An O atom (bonded to 2 Ga and 1 Zn at 1.81 to 1.96 Å) in a-Ga-Zn-O (cation ratio Ga:Zn = 1:1) (defect-free, quenched sample 5) was studied in LAK on r²SCAN geometries (remark: such values missed their lab check; a learned potential made the glass), where its quadrupole coupling C_Q of ¹⁷O equals 4.54 MHz.
Within r²SCAN+rVV10//rev-vdW-DF2, dissociation of adsorbed Si2Cl6 into 2 adsorbed SiCl3 on the Si-terminated NiSi2(111) surface precovered with 7.8 Cl per nm² (1.15 nm² cell) (remark: the same calculation in rev-vdW-DF2 missed its lab check on clean surfaces' barriers; only an estimate, as no saddle converged) is found to have an activation barrier from the adsorbed reactant of 3.04 eV and an energy of the transition state relative to the gas-phase reactant of 2.66 eV.
N on O's site next to a vacancy of Y in cubic Y2O3 [Ia-3] (charge 0, spin 1, on the Y site with 6 O at a mean 2.28 Å, about C1 symmetry) was studied in PBEsol on HSE06 geometries, where its net spin on all the N atoms equals 1.27 electrons, its net spin on all the O atoms equals 0.65 electrons and its net spin on all the Y atoms equals 0.08 electrons.
Within DFT-LDA, Ruddlesden-Popper Sr5Ti4O13 with 1 Sr replaced by Pb per 2 formula units (stress-free, space group P1, the ideal Ruddlesden-Popper cell's axes a ≤ b, single domain at 0 K and fixed strain) (remark: the same calculation in r2SCAN+rVV10 missed its lab check; the cell is polar, so this may be a frozen ferroelectric's response) is found to have a permittivity between fields of ±1 MV/cm (along a) of 160, a polarization induced by 1 MV/cm (along a, in the stiffer sense) of 13.96 μC/cm², an energy density stored at 1 MV/cm (along a, in the stiffer sense) of 5.53 J/cm³, a polarization induced by 1 MV/cm (along a, in the softer sense) of 14.28 μC/cm² and an energy density stored at 1 MV/cm (along a, in the softer sense) of 5.67 J/cm³.
Within r²SCAN+rVV10, a freestanding (011)-oriented Hf0.5Zr0.5O2 thin film 8 cation layers thick, cut from the ferroelectric orthorhombic Pca2_1 phase (polar axis c, Hf and Zr in alternate planes, at +1.5% biaxial strain, bare) (remark: not checked against measurements; it may have no barrier to the lower form; only metastable) is found to have a spacing between cation layers 7 and 8 (counted from the polarization's positive face) of 1.450 Å.
Within r²SCAN+rVV10, the ligand transfer F* + AlH(CH3)2 → H* + AlF(CH3)2, which hands H to a top Al atom (originally bonded to 3 O and 3 F) on fluorinated α-Al2O3(0001), θ(F) = 15.3 nm⁻² (1.37 nm² cell) is found to have a zero-point correction to the activation barrier (from the adsorbed state) of 0.03 eV, a zero-point correction to the transition-state energy (relative to the separated reactants) of 0.08 eV, a zero-point correction to the adsorption energy before reaction of 0.05 eV and a zero-point correction to the reaction energy (from the separated reactants to the separated products) of 0.06 eV.
Al on Ti's site in rutile TiO2 [P42/mnm] (net spin 2 μB at charge +1 and 1 μB at charge 0) was studied in DD-r²SCAN (remark: depends on the cell's size; the host also self-traps holes; such values missed their lab check), where its vertical photoionization energy (hole release from charge +1) equals 1.81 eV.
The band of the Si-O stretch of OH bonded to Hf and Si (mixed with the torsion of OH bonded to Si; 2 modes per cell) at the reacting site before the step Hf-O-H* + InMe3 → Hf-O-InMe2* + CH4 (earlier: HfCl4 binds at O-H and loses Cl as HCl, then H2O replaces the grafted group's Cl with OH, releasing HCl (three times)) on hydroxylated α-cristobalite SiO2(101) (single silanols, 4.9 OH/nm²) (1.6 nm² cell) was studied in GGA-PBEsol (remark: such values missed their lab check in r2SCAN+rVV10), where its harmonic wavenumber (intensity-weighted mean) equals 845 cm-1.
Within PBEsol on HSE06 geometries, a nearest-neighbor P(Si)–Sc(Si) pair in 4H-SiC (4H polytype, charge +1, spin 1/2, on the quasi-cubic site of Si and the quasi-cubic site of Si, about C1 symmetry, nucleus: Si with 4 C at 1.86 to 1.88 Å, 1.86 Å from the atom with the most spin) (remark: the isotropic part lacks core polarization) is found to have an isotropic ²⁹Si hyperfine coupling a of 14.2 MHz and an axial ²⁹Si hyperfine coupling b (A∥ = a + 2b) of -1.28 MHz.
The etch reaction GeO2(s) + 4 Hhfac(g) → Ge(hfac)4(g) + 2 H2O(g) of bulk GeO2 [P42/mnm] was studied in rev-vdW-DF2//r²SCAN+rVV10 (remark: only r2SCAN+rVV10 has a lab check's verdict), where its overall reaction energy per atom removed equals 1.31 eV.
Within transition-state theory on RPBE with PBEsol's prefactor, a single gold adatom at a close-packed step of Rh(100) (remark: the same calculation in r2SCAN+rVV10 missed its lab check on barriers) is found to have a rate per path of descending the step by a hop (25 °C) of 1300 s⁻¹, a rate per path of descending the step by a hop (100 °C) of 90000 s⁻¹, a rate per path of descending the step by a hop (250 °C) of 1.2e+07 s⁻¹ and a rate per path of descending the step by a hop (400 °C) of 1.7e+08 s⁻¹.
Bi on V's site in VN [P-6m2] (rich limits set by the pure elements or spontaneous vacancies, ignoring other compounds) was studied in PBEsol on r²SCAN geometries (remark: not checked against measurements), where its solution energy (V-rich, Bi from bulk Bi) equals 9.50 eV and its solution energy (N-rich, Bi from bulk Bi) equals 6.74 eV.
An O atom (neighbours Zn at 1.93 Å (which has 4 O), Zn at 2.01 Å (5 O), Zn at 2.04 Å (4 O), Zn at 2.08 Å (4 O)) in a-Ga-Zn-O (cation ratio Ga:Zn = 1:5) (defect-free, quenched sample 4, 1 eV broadening, energy scale calibrated to ZnO's measured peak) was studied in r²SCAN with a full core hole (remark: not checked against measurements; a learned potential made the glass), where its peak cross-section of the O K-edge absorption (1st of 2 peaks) equals 1.00 Mb and its peak cross-section of the O K-edge absorption (2nd of 2 peaks) equals 0.70 Mb.
A Ga atom (bonded to 4 O at 1.82 to 1.87 Å) in a-In–Ga–Zn–O with cation ratio In:Ga:Zn = 1:1:2 (defect-free, quenched sample 8) was studied in LAK on r²SCAN geometries (remark: such values missed their lab check; a learned potential made the glass), where its quadrupole coupling C_Q of ⁷¹Ga equals -13.8 MHz.
Ca on Zr's site next to Cl on O's site in monoclinic ZrO2 [P21/c] (charge -2, spin 1/2, on the O site with 3 Zr at a mean 2.09 Å, about C1 symmetry, nucleus: Zr with 7 O at 2.07 to 2.29 Å, 3.11 Å from the atom with the most spin) was studied in r²SCAN on HSE06 geometries (remark: not checked against measurements), where its quadrupole coupling eQVzz/h of ⁹¹Zr equals 11.2 MHz.
Within RPBE on r²SCAN geometries, substitutional K on the Ti site in tetragonal Ti2N [P4_2/mnm] (remark: not checked against measurements) is found to have a solution energy (against bulk K and bulk Ti) of 6.71 eV.
Within ωB97M-V/C-PCM//B3LYP-D4, OH⁻(aq) cleavage of the Si-O linkage in Si(OH)3-OAl(OH)3⁻, a cluster representing Al silicate (3 further explicit waters, etchant at 1 mol/L, associative path) (remark: this method missed its lab check; continuum solvation is poor at so high a charge; the metal has fewer neighbors than in many solids, so may react far more easily than its film; the metal may hold too few waters; forms with a further bridge, which can be much lower, were left out) is found to have a log10 of the Eyring rate per bond in s⁻¹ (25 °C, 1 mol/L of etchant) of 0.6.
Within r²SCAN-D4//ωB97X-D3(BJ), the product complex of the gas-phase protolysis Pt(MeCp)(CH3)3 + CH3SH → Pt(CH3S)(CH3)3 + MeCpH (singlet; MeCpH: 1-methylcyclopentadiene) (remark: not checked against measurements) is found to have an enthalpy at 298 K relative to the separated reactants of -13.5 kJ/mol.
Within r²SCAN+rVV10 with PBEsol's Born charges and ε∞, rutile TiO2 with 4 interstitial H and 1 Ti vacancy in 16 formula units (lowest arrangement found, stress-free, space group P1, the ideal rutile cell's axes a ≤ b, single domain at 0 K and fixed strain) (remark: this method missed its lab check; the rutile cell can't hold a distortion that may lower it; functionals disagree over twofold along one direction; the cell is polar, so this may be a frozen ferroelectric's response; undoped rutile TiO2 comes out much too soft) is found to have a mean static permittivity of 209, a static permittivity along a of 180, a static permittivity along b of 175 and a static permittivity along c of 272.
A vacancy of La next to interstitial H in hexagonal La2O3 [P-3m1] (charge -2, C1 but nearly Cs symmetry, local vibrational mode: the highest of 3, mainly a stretch of O-H) was studied in r²SCAN, where its isotope shift of the harmonic wavenumber (D in place of the defect's H) equals -1014.5 cm-1, its harmonic H/D wavenumber ratio (D in place of the defect's H) equals 1.374 and its isotope shift of the harmonic wavenumber (¹⁸O in place of ¹⁶O at an O 0.97 Å from the defect's H) equals -12.1 cm-1.
Iridium diffusion via vacancies in Hf [P63/mmc, no. 194] (on Hf's site, paired with a vacancy of Hf) was studied in r²SCAN, where its magnetic moment of Ir (in the lowest state) equals 0 μB, its relaxation volume (in the lowest state) equals -16.3 Å³ and its shortest Ir-Hf distance (in the lowest state) equals 2.65 Å.
single Sn atom on free-standing monolayer 1H-MoSe2 with one Se of the top layer substituted by O (where it lands from below) was studied in r²SCAN+rVV10, where its Bader charge of Sn equals 0.26 e, its Hirshfeld moment of Sn equals 1.36 μB, its net spin moment equals 2 μB and its shortest Sn-Se distance equals 2.63 Å.
a bilayer of BiTeCl (Te-Bi-Cl from the bottom) on BiTeCl (Cl-Bi-Te from the bottom) in AcB BcA stacking (sites lettered from the bottom, anions in capitals) was studied in optB86b-vdW (remark: not checked against measurements; sensitive to the choice of valence shells), where its energy relative to AcB CaB stacking equals 109.90 meV per unit cell and its interlayer spacing between the facing atomic planes equals 4.008 Å.
Within LAK on r²SCAN geometries, a Ga atom (bonded to 4 O; 3.93 Å from the defect) at an O vacancy (charge +2; the missing O was bonded to 3 In and 1 Ga; nearest metals Ga at 1.8 Å, In at 2.1 Å, In at 2.1 Å, In at 2.6 Å and Ga at 3.8 Å) in amorphous In-Ga oxide (In:Ga = 2:1) (remark: such values missed their lab check; a learned potential made the glass; includes a lasting rearrangement of the glass) is found to have a quadrupole coupling C_Q of ⁷¹Ga of 27.2 MHz.